First-principles data

- InGa7Sb8 [Cm], Bi substituting for Sb (site 8 of 8), 1 in 24: DFT-HSE06 substitution energy E<sub>sub</sub> 0.44 eV
- RhAg3Zn4 [P4/mmm], (110) surface, 8.6 Å film: DFT-PBEsol (remark: doubtful) DOS near E<sub>F</sub> (about ±0.2 eV) 0.440 states/eV per atom
- tetragonal CsLiHgSe<sub>2</sub> [I-4m2]: DFT-r2SCAN compression modulus 24 GPa
- full-Heusler MnCo<sub>2</sub>Si: DFT-PBEsol net spin magnetic moment per cell 40 μ_B, largest atomic spin magnetic moment 2.914 μ_B [measured: ordered moment 3.57 μB (Heusler, for Mn)]
- trigonal HfTa<sub>5</sub>N<sub>6</sub> [P-3m1]: TM DOS near E<sub>F</sub> (about ±0.4 eV) 0.304 states/eV per atom
- orthorhombic In<sub>4</sub>GeS<sub>3</sub>(100) surface [Pmmn], thickness t = 13.9 Å: HISS calculated E<sub>gap</sub> 0.00 eV
- Ta4MoS10 [R3m]: DFT-r2SCAN (remark: doubtful: it includes the strain energy of another functional's geometry) enthalpy of formation -1.16 eV atom⁻¹
- monoclinic InCuGa<sub>2</sub>O<sub>4</sub> [C2/m], neutral v<sub>Cu</sub>, 32-atom supercell: DFT (LDA) DOS near E<sub>F</sub> (about ±0.4 eV) 0.126 states/eV per atom